Computed values

Crystal  Space group  Functional  Remark  κ$_L$,max/κ$_L$,min at 300 K (r2SCAN, BTE)  Smallest principal value of the lattice thermal conductivity tensor at 300 K from the Boltzmann transport equation with r²SCAN [W/(m·K)]  Average κ$_L$ (r2SCAN, 300 K) [W/(m·K)]
GdLuO3  Ibca  Boltzmann equation in r2SCAN  without scattering by spins  1.03  10.60  10.8